DFT results

Compound & System & Method & Remark & Lanthanum–arsenic separation (3 closest As atoms neighbouring La or its initial position) [Å] & Distance r(La–As) to the 4th nearest As (counting atoms neighbouring La or its site before relaxation) [Å] \\
\hline
GaAs & lanthanum dopant on a gallium site (La_Ga), neutral, La relaxed off the site & HSE06 hybrid DFT & from a small supercell, whose images affect the defect strongly & 2.77 & 3.16 \\